Computed values

hydroxyl-terminated wurtzite ZnO(0001) with bridging OH at a surface density of 5.6 nm⁻², surface Zn atom (bonded to 3 O; 1.4 Å below the adsorbate-free surface's top heavy atom) beside intact adsorbed SiH4, adsorbate coverage of 0.92 per nm² by PBEsol ΔSCF on r2SCAN+rVV10 geometries (remark: its lab check passed, but had no case like this; the slab has an unscreened polarization field; the slab's own field lowers the top's lines by roughly 0.2 eV against the substrate's; at best metastable, as a reacted form is lower; a bond of the surface opens) => core-level Zn 2p3/2 binding-energy shift (relative to the substrate's own line) 0.46 eV